PET-OMat-S (machine-learned potential) gives Nb₂W₂Mo₃ (space group No. 160) an elastic constant C11 of 294.9 GPa, an elastic constant C12 of 186.3 GPa, an elastic constant C13 of 169.1 GPa, an elastic constant C33 of 356.1 GPa and an elastic constant C44 of -0.94 GPa. DFT-PBE predicts that CsCa₂Nb₃O₁₀ (space group No. 123) (remark: doubtful: the cell is unstable against strain in DFT) has an elastic constant C11 of 260.6 GPa, an elastic constant C12 of 33.12 GPa, an elastic constant C13 of 40.81 GPa, an elastic constant C33 of 99.67 GPa and an elastic constant C44 of -11.87 GPa.